We ran LDA (VWN)+SOC on Ru (+2% uniaxial strain along [1-100], other dimensions held) and found that its density of states within about 0.2 eV of the Fermi level is 0.828 states/eV per atom and its mean Fermi velocity is 6.317 10⁵ m/s.
We ran r2SCAN+rVV10 on ScCo2B2 in Fddd, No. 70 and found that its density of states within about 0.2 eV of the Fermi level is 0.504 states/eV per atom.
When B2 ScAl in Pm-3m is calculated with PET-OMAD-S (machine-learned potential), the shear modulus (Hill average) is 43.71 GPa, the Young's modulus (Hill average) is 109.6 GPa, the elastic constant C11 is 92.82 GPa, the elastic constant C12 is 65.12 GPa, the elastic constant C44 is 89.63 GPa and the Poisson's ratio (Hill average) is 0.254.
When LuWO4 in P2/c, No. 13 (at 10 GPa) is calculated with DFT (r2SCAN), the density of states within about 0.4 eV of the Fermi level is 0.403 states/eV per atom.
We ran B3LYP+SOC on MgZn4Se5 in R3m, No. 160 and found that its volume is 24.7 Å³ per atom.
We ran SG4 on LaLuSe3 in Pnma, No. 62 and found that its hole mass (harmonic mean over directions) is 0.357 m_e.
When ZnSe in P3m1, No. 156 is calculated with DFT (r2SCAN), the lowest optical phonon at the zone centre (negative if imaginary) is 21.60 cm⁻¹.
We ran DFT (r2SCAN) on MgCdGe2Bi3As in P1, No. 1 (remark: doubtful: it includes the strain energy of another functional's geometry) and found that its formation energy is 0.01 eV per atom.